Q: What does r2SCAN + one-dimensional multiphonon theory with HSE06 coupling give for a substitutional nickel impurity at the silicon site (Ni_Si) in zinc blende SiGe [F-43m] (an ordered alloy, net spin 2 μB at charge 0 and 1 μB at charge -1) (remark: the same atoms are lower as another defect; the spin is unsure; the carrier changes its orbital on the way; from an extrapolated curve; such values missed their lab check badly, and real capture can be far faster)?
A: The σ_n(T = 300 K) for direct multiphonon capture of an electron at a defect of charge 0 is 6.4e-17 cm².

Task: estimate the HSE06 + one-dimensional multiphonon theory result for the carbon-vacancy pair (C_Ge–V_Ge) in alpha-Ge (net spin 1 μB at charge -1 and 2 μB at charge -2) (remark: the spin is unsure; depends on the cell's size; other routes probably dominate; such values missed their lab check badly, and real capture can be far faster).
Answer: σ_n(T = 300 K) for direct multiphonon capture of an electron at a defect of charge -1 9.7e-18 cm², σ_n(T = 150 K) for direct multiphonon capture of an electron at a defect of charge -1 1.5e-19 cm², σ_n(T = 450 K) for direct multiphonon capture of an electron at a defect of charge -1 4.7e-17 cm², nonradiative electron capture coefficient at 300 K, direct multiphonon emission, for a center initially in charge state -1 2.4e-10 cm³/s and apparent activation energy for thermally activated electron capture, from σ_n(T) near 300 K, capture at charge -1 0.12 eV

Task: estimate the HISS + one-dimensional multiphonon theory with HSE06 coupling result for a vacancy of O in wurtzite ZnO [P63mc] (net spin 1 μB at charge +1 and 0 μB at charge 0) (remark: one charge is never the lowest (negative U); from an extrapolated curve; near or past the s-wave limit, so it only shows fast capture; such values missed their lab check badly, and real capture can be far faster).
Answer: σ_n(T = 300 K) for direct multiphonon capture of an electron at a defect of charge +1 3.3e-12 cm²

Q: What does DD-r2SCAN + one-dimensional multiphonon theory with HSE06 coupling give for a substitutional manganese impurity at the silicon site (Mn_Si) in β-Si3N4 (net spin 2 μB at charge +1 and 3 μB at charge 0) (remark: from an extrapolated curve; such values missed their lab check badly, and real capture can be far faster)?
A: The direct MPE hole capture cross section at 300 K (initial charge 0) is 5.9e-15 cm².

Q: What does DD-r2SCAN + one-dimensional multiphonon theory with HSE06 coupling give for antisite zinc on the gallium sublattice (Zn_Ga) in monoclinic ZnGaInO4 [P2/m] (with its cations ordered, net spin 1 μB at charge 0 and 0 μB at charge -1) (remark: the carrier changes its orbital on the way; from an extrapolated curve; other routes probably dominate; such values missed their lab check badly, and real capture can be far faster)?
A: The direct MPE hole capture cross section at 300 K (initial charge -1) is 1.1e-15 cm².

Q: What does DD-r2SCAN + one-dimensional multiphonon theory with HSE06 coupling give for a substitutional mercury impurity at the hafnium site (Hg_Hf) in m-HfO2 (net spin 1 μB at charge -3 and 0 μB at charge -4, in a metastable form at charge -4) (remark: one charge is never the lowest (negative U); one vibration describes it poorly; the repulsion is overstated; such values missed their lab check badly, and real capture can be far faster)?
A: The σ_n(T = 300 K) for direct multiphonon capture of an electron at a defect of charge -3 is 1e-21 cm².

Q: What does HISS + one-dimensional multiphonon theory with HSE06 coupling give for interstitial Rh in wurtzite GaN [P63mc] (net spin 0 μB at charge +3 and 1 μB at charge +2) (remark: the repulsion is overstated; such values missed their lab check badly, and real capture can be far faster)?
A: The direct MPE hole capture cross section at 300 K (initial charge +2) is 1.1e-20 cm².

Q: What does r2SCAN + one-dimensional multiphonon theory with HSE06 coupling give for a chlorine interstitial (Cl_i) in diamond cubic Si (net spin 0 μB at charge +1 and 1 μB at charge 0) (remark: depends on the cell's size; from an extrapolated curve; near or past the s-wave limit, so it only shows fast capture; depends on where the coupling is taken; such values missed their lab check badly, and real capture can be far faster)?
A: The σ_n(T = 300 K) for direct multiphonon capture of an electron at a defect of charge +1 is 3e-13 cm².

Task: estimate the r2SCAN + one-dimensional multiphonon theory with HSE06 coupling result for a substitutional phosphorus impurity at the oxygen site (P_O) in alpha-quartz SiO2 (net spin 2 μB at charge +1 and 1 μB at charge 0) (remark: the spin is unsure; such values missed their lab check badly, and real capture can be far faster).
Answer: direct MPE hole capture cross section at 300 K (initial charge 0) 1.6e-16 cm²

Task: estimate the HSE06 + one-dimensional multiphonon theory result for interstitial oxygen (O_i) in alpha-Al2O3 [R-3c] (net spin 1 μB at charge -1 and 0 μB at charge -2) (remark: one charge is never the lowest (negative U); other routes probably dominate; depends on where the coupling is taken; such values missed their lab check badly, and real capture can be far faster).
Answer: σ_n(T = 300 K) for direct multiphonon capture of an electron at a defect of charge -1 4.6e-22 cm², σ_n(T = 150 K) for direct multiphonon capture of an electron at a defect of charge -1 6e-23 cm², σ_n(T = 450 K) for direct multiphonon capture of an electron at a defect of charge -1 1.7e-21 cm², nonradiative electron capture coefficient at 300 K, direct multiphonon emission, for a center initially in charge state -1 8.6e-15 cm³/s and apparent activation energy for thermally activated electron capture, from σ_n(T) near 300 K, capture at charge -1 0.08 eV

Q: What does DD-r2SCAN + one-dimensional multiphonon theory with HSE06 coupling give for a gallium monovacancy (V_Ga) in beta-Ga2O3 [C2/m] (on the Ga site with 4 O neighbours at a mean 1.84 Å, net spin 2 μB at charge +1 and 1 μB at charge 0) (remark: the same atoms are lower as another defect; one charge is never the lowest (negative U); from an extrapolated curve; other routes probably dominate; such values missed their lab check badly, and real capture can be far faster)?
A: The σ_n(T = 300 K) for direct multiphonon capture of an electron at a defect of charge +1 is 2e-20 cm².

Task: estimate the HISS + one-dimensional multiphonon theory with HSE06 coupling result for the yttrium-vacancy pair (Y_Al–V_Al) in 2H-AlN (net spin 2 μB at charge -1 and 1 μB at charge -2, in a metastable form at charge -1) (remark: from an extrapolated curve; other routes probably dominate; such values missed their lab check badly, and real capture can be far faster).
Answer: direct MPE hole capture cross section at 300 K (initial charge -2) 5.8e-21 cm²